DFT results

## CHC* on the Si-terminated RhSi(011) surface (MnP structure type, axes b < a < c)
rev-vdW-DF2 results
shortest bond from adsorbate C to surface Si: 1.78 Å
shortest bond from adsorbate C to surface Rh: 2.14 Å
C-C bond length within the adsorbate: 1.40 Å
C-H bond length within the adsorbate: 1.09 Å

## SiI3CH2CHCH2 adspecies on the Si-terminated (011) surface of PtSi (cell axes b < a < c)
rev-vdW-DF2 results
shortest bond from adsorbate C to surface Si: 1.94 Å
shortest bond from adsorbate I to surface Pt: 3.21 Å
longest C-C bond length within the adsorbate: 1.57 Å
C-Si bond length within the adsorbate: 1.87 Å
longest Si-I bond length within the adsorbate: 2.49 Å

## CH3C(CH)CH2* on the Si-terminated hexagonal MoSi2(10-11) surface
rev-vdW-DF2 results
shortest bond from adsorbate C to surface Si: 1.88 Å
shortest bond from adsorbate C to surface Mo: 2.62 Å
longest C-C bond length within the adsorbate: 1.50 Å

## CHCHCHCHCHC* on Si-terminated TiSi2(021) (C49 phase, cell with a < c < b)
rev-vdW-DF2 results
shortest bond from adsorbate C to surface Si: 1.85 Å
shortest bond from adsorbate C to surface Ti: 2.40 Å
longest C-C bond length within the adsorbate: 1.52 Å

## CH2CHCH2 on the Co/Si-terminated CoSi(100) surface at an initial Si adatom coverage of 13.7 nm⁻², 1.17 nm² surface supercell
rev-vdW-DF2 results
remark: the surface itself rearranges; the layer rearranges into a higher form than its reference, and a lower one may exist
shortest bond from adsorbate C to surface Si: 1.91 Å
longest C-H bond length within the adsorbate: 1.11 Å
C-C bond length within the adsorbate: 1.55 Å

## CH3C(CH)OH adsorbed on CoSi2(110) exposing both Co and Si atoms
rev-vdW-DF2 results
shortest bond from adsorbate C to surface Si: 1.87 Å
shortest bond from adsorbate C to surface Co: 2.15 Å
C-H bond length within the adsorbate: 1.10 Å
longest C-C bond length within the adsorbate: 1.49 Å
C-O bond length within the adsorbate: 1.33 Å
O-H bond length within the adsorbate: 0.99 Å

## NiCp2 adsorbed on Ni/Si-terminated NiSi(010) (axes b < a < c)
rev-vdW-DF2 results
shortest bond from adsorbate C to surface Si: 1.95 Å
longest C-C bond length within the adsorbate: 1.56 Å
longest Ni-C bond length within the adsorbate: 2.16 Å

## chain-C6 adsorbed on Si-terminated tetragonal WSi2(112), chain-C6: a chain of bare carbon atoms
rev-vdW-DF2 results
shortest bond from adsorbate C to surface Si: 1.83 Å
shortest bond from adsorbate C to surface W: 2.23 Å
longest C-C bond length within the adsorbate: 1.48 Å

## CH2NCH2 on Si-terminated NiSi2(111)
rev-vdW-DF2 results
shortest bond from adsorbate C to surface Si: 1.97 Å
shortest bond from adsorbate N to surface Si: 1.88 Å
shortest bond from adsorbate N to surface Ni: 2.13 Å
C-H bond length within the adsorbate: 1.10 Å
C-N bond length within the adsorbate: 1.48 Å